CaGd3Tb4N8 (space group R-3m, #166) was studied in r2SCAN meta-GGA, where its formation energy per atom equals -1.71 eV atom⁻¹.

Ca5V3O13 (space group P-1) was studied in r2SCAN+U, where its formation energy per atom equals -2.98 eV atom⁻¹.

Within r2SCAN+rVV10, VMoO5 (space group P4/n) is found to have a formation energy per atom of -2.34 eV atom⁻¹.

Within r2SCAN meta-GGA, NiAgAl (space group P4mm, #99) is found to have a formation energy per atom of -0.38 eV atom⁻¹.

NaAlSnP2 (space group P3m1) was studied in r2SCAN+rVV10, where its formation energy per atom equals -0.49 eV atom⁻¹.

Y7GeW8O32 (space group P1, #1) was studied in r2SCAN+U, where its formation energy per atom equals -2.78 eV atom⁻¹.

Within r2SCAN meta-GGA, Mg2Nb11Ga39O4 (space group Cmmm, #65) is found to have a formation energy per atom of -0.45 eV atom⁻¹.

Within r2SCAN meta-GGA, Zn3Mn4N8 (space group P3m1, #156) is found to have a formation energy per atom of -0.14 eV atom⁻¹.